{"formula": "SiF overlayer on Ti₅Si₃(0001) with both Si and Ti exposed", "case": "1.44 nm² surface supercell", "xc": "rev-vdW-DF2", "remark": "the program warned about an electronic state", "mean Bader charge per adsorbate (8.3 per nm²) [e]": -0.31}